DFT results

Crystal & Case & Method & Remark & Result \\
\hline
InCp adsorbed on α-cristobalite SiO2(101) with 4.9 single silanols per nm² & molecular adsorption, coverage 0.61 nm⁻² & r²SCAN+rVV10 & - & surface preparation energy (distortion to the adsorption geometry) 0.15 eV; ΔE$_{def}$ of the adsorbate 0.01 eV; interaction energy of the strained adsorbate and surface in the distortion/interaction analysis -0.80 eV; adsorption energy contribution from nonlocal vdW correlation -0.28 eV \\
OH adsorbed on the clean, buckled-dimer Si(100)-p(2×2) surface & molecular adsorption, coverage 0.85 nm⁻² & r²SCAN+rVV10 & - & surface preparation energy (distortion to the adsorption geometry) 0.50 eV; ΔE$_{def}$ of the adsorbate 0.01 eV; interaction energy of the strained adsorbate and surface in the distortion/interaction analysis -5.04 eV; adsorption energy contribution from nonlocal vdW correlation -0.06 eV; zero-point energy change upon adsorption (ΔZPE) 0.13 eV; harmonic wavenumber of the highest-frequency adsorbate mode 3818 1/cm \\
tBuCOOH adsorbed on Ru(0001), with a quarter layer of O in hcp hollows (2×2) & molecular adsorption, coverage 0.99 nm⁻² & r²SCAN+rVV10 & - & surface preparation energy (distortion to the adsorption geometry) 0.05 eV; ΔE$_{def}$ of the adsorbate 0.17 eV; interaction energy of the strained adsorbate and surface in the distortion/interaction analysis -1.80 eV; adsorption energy contribution from nonlocal vdW correlation -0.47 eV \\
CF2 adsorbed on hydroxylated anatase TiO2(001), with 4.7 terminal OH per nm² & coverage 0.78 per nm², intact & r²SCAN+rVV10 & the gap nearly closes, so it's sensitive to the cell and method; the real surface's reconstruction is left out; a bond of the surface opens & surface preparation energy (distortion to the adsorption geometry) 5.09 eV; ΔE$_{def}$ of the adsorbate 0.16 eV; interaction energy of the strained adsorbate and surface in the distortion/interaction analysis -6.80 eV; adsorption energy contribution from nonlocal vdW correlation -0.20 eV; zero-point energy change upon adsorption (ΔZPE) 0.15 eV; harmonic wavenumber of the highest-frequency adsorbate mode 1109 1/cm \\
TiCl$_4$ on a GaN(0001) slab with 75% as many Cl as top Ga atoms & molecular adsorption, coverage 0.95 nm⁻² & r²SCAN+rVV10 & the slab has an unscreened polarization field & surface preparation energy (distortion to the adsorption geometry) 0.00 eV; ΔE$_{def}$ of the adsorbate 0.00 eV; interaction energy of the strained adsorbate and surface in the distortion/interaction analysis -0.37 eV; adsorption energy contribution from nonlocal vdW correlation -0.29 eV; zero-point energy change upon adsorption (ΔZPE) 0.01 eV; harmonic wavenumber of the highest-frequency adsorbate mode 506 1/cm \\
SiMe3(OMe) adsorbed on fluorinated α-Al2O3(0001), with 15.3 bridging F per nm² & molecular adsorption, coverage 0.73 nm⁻² & r²SCAN+rVV10 & - & surface preparation energy (distortion to the adsorption geometry) 0.01 eV; ΔE$_{def}$ of the adsorbate 0.01 eV; interaction energy of the strained adsorbate and surface in the distortion/interaction analysis -0.44 eV; adsorption energy contribution from nonlocal vdW correlation -0.31 eV \\
CoCp(CO)2 adsorbed on bare AlN(10-10) & coverage 1.08 per nm², intact & r²SCAN+rVV10 & - & surface preparation energy (distortion to the adsorption geometry) 1.34 eV; ΔE$_{def}$ of the adsorbate 2.21 eV; interaction energy of the strained adsorbate and surface in the distortion/interaction analysis -7.09 eV; adsorption energy contribution from nonlocal vdW correlation -0.60 eV \\
TiCl4 adsorbed on hydroxylated monoclinic HfO2(001), with 7.6 bridging OH per nm² & coverage 0.95 per nm², intact & r²SCAN+rVV10 & - & surface preparation energy (distortion to the adsorption geometry) 1.44 eV; ΔE$_{def}$ of the adsorbate 1.95 eV; interaction energy of the strained adsorbate and surface in the distortion/interaction analysis -5.57 eV; adsorption energy contribution from nonlocal vdW correlation -0.61 eV; zero-point energy change upon adsorption (ΔZPE) 0.03 eV; harmonic wavenumber of the highest-frequency adsorbate mode 437 1/cm \\
O$_2$ on the hydroxylated ($\bar{1}$11) facet of monoclinic-phase ZrO$_2$ bearing 4.5 bridging OH nm⁻² & molecular adsorption, coverage 0.75 nm⁻² & r²SCAN+rVV10 & - & surface preparation energy (distortion to the adsorption geometry) 0.01 eV; ΔE$_{def}$ of the adsorbate 0.00 eV; interaction energy of the strained adsorbate and surface in the distortion/interaction analysis -0.27 eV; adsorption energy contribution from nonlocal vdW correlation -0.13 eV; zero-point energy change upon adsorption (ΔZPE) 0.02 eV; harmonic wavenumber of the highest-frequency adsorbate mode 1602 1/cm \\
NH$_2$ adsorbed at the bare TiN(111) surface terminated by Ti atoms & molecular adsorption, coverage 1.08 nm⁻² & r²SCAN+rVV10 & the slab's magnetism is unchecked; the slab's magnetism is probably much exaggerated & surface preparation energy (distortion to the adsorption geometry) 0.04 eV; ΔE$_{def}$ of the adsorbate 0.01 eV; interaction energy of the strained adsorbate and surface in the distortion/interaction analysis -4.45 eV; adsorption energy contribution from nonlocal vdW correlation -0.15 eV; zero-point energy change upon adsorption (ΔZPE) 0.12 eV; harmonic wavenumber of the highest-frequency adsorbate mode 3349 1/cm \\
RuCp2 adsorbed on β-Si3N4(0001) with 6.0 NH2 and 6.0 NH per nm² & molecular adsorption, coverage 0.67 nm⁻² & r²SCAN+rVV10 & - & surface preparation energy (distortion to the adsorption geometry) 0.01 eV; ΔE$_{def}$ of the adsorbate 0.00 eV; interaction energy of the strained adsorbate and surface in the distortion/interaction analysis -0.57 eV; adsorption energy contribution from nonlocal vdW correlation -0.39 eV \\
EtOH adsorbed on a free monolayer of MoS2 & molecular adsorption, coverage 0.72 nm⁻² & r²SCAN+rVV10 & - & surface preparation energy (distortion to the adsorption geometry) 0.00 eV; ΔE$_{def}$ of the adsorbate 0.00 eV; interaction energy of the strained adsorbate and surface in the distortion/interaction analysis -0.29 eV; adsorption energy contribution from nonlocal vdW correlation -0.19 eV \\
NH$_3$(ads) on a-InGaZnO$_4$, OH site density 6.9 /nm² & molecular adsorption, coverage 0.86 nm⁻² & r²SCAN+rVV10 & one small patch, and a learned potential made the glass; the surface is metastable, as it has a lower form & surface preparation energy (distortion to the adsorption geometry) 0.43 eV; ΔE$_{def}$ of the adsorbate 0.02 eV; interaction energy of the strained adsorbate and surface in the distortion/interaction analysis -1.48 eV; adsorption energy contribution from nonlocal vdW correlation -0.16 eV; zero-point energy change upon adsorption (ΔZPE) 0.13 eV; harmonic wavenumber of the highest-frequency adsorbate mode 3583 1/cm \\
HCl on the bare copper (110) surface & molecular adsorption, coverage 0.93 nm⁻² & r²SCAN+rVV10 & at best metastable, as a reacted form is lower in r2SCAN+rVV10 & surface preparation energy (distortion to the adsorption geometry) 0.02 eV; ΔE$_{def}$ of the adsorbate 0.09 eV; interaction energy of the strained adsorbate and surface in the distortion/interaction analysis -0.53 eV; adsorption energy contribution from nonlocal vdW correlation -0.16 eV; zero-point energy change upon adsorption (ΔZPE) -0.02 eV; harmonic wavenumber of the highest-frequency adsorbate mode 1826 1/cm \\
MgCp2 adsorbed on 4H-SiC(0001), with one OH on each top Si atom & molecular adsorption, coverage 1.02 nm⁻² & r²SCAN+rVV10 & an idealized termination & surface preparation energy (distortion to the adsorption geometry) 0.02 eV; ΔE$_{def}$ of the adsorbate 0.01 eV; interaction energy of the strained adsorbate and surface in the distortion/interaction analysis -0.51 eV; adsorption energy contribution from nonlocal vdW correlation -0.38 eV \\